Computed values

Within r2SCAN meta-GGA, tetragonal intermetallic MnRu2Zn (P4/mmm) is found to have a volume of 13.3 Å³ per atom.